Computed values

| compound | system | method | remark | formation energy ΔEf with respect to 0.75 TiO2 + 0.25 GeO2, both in the rutile structure [meV per formula unit] |
|---|---|---|---|---|
| rutile TiO2 with 2 Ge for Ti in 8 formula units | one quasi-random cell, stress-free | LDA | not checked against measurements | 62.9 |